Crystal, Space group, Method, Volume [Å³/atom]
Co3NiS6Se2, C2/m, r²SCAN+rVV10, 16